DFT results

| Crystal | System | Theory | Remark | Result |
|---|---|---|---|---|
| α-AlF3(11-20) | ligand transfer F* + Al(CH3)3 → CH3* + AlF(CH3)2, which hands CH3 to a top Al atom (originally bonded to 5 F), 1.39 nm² cell | rev-vdW-DF2//r2SCAN+rVV10 | not checked against measurements | energy of the most strongly bound state found (relative to the separated reactants) -2.45 eV; reaction energy (from the most strongly bound state found to the separated products) 2.10 eV |
| LaF3(0001) slab | ligand transfer F* + SiFCl3 → Cl* + SiF2Cl2, which hands Cl to a top La atom (originally bonded to 9 F), simulation cell with a 1.33 nm² cross-section parallel to the surface | RPBE//r2SCAN+rVV10 | not checked against measurements | energy of the most strongly bound state found (relative to the separated reactants) 0.09 eV |